DFT results

- ordered W0.5Mo0.5S2 [P-6m2], (0001) in-plane biaxial strain of +3%: PBE+D3(BJ) energy relative to the unstrained cell 26.37 meV/atom, mean in-plane stress, positive in tension 7.903 GPa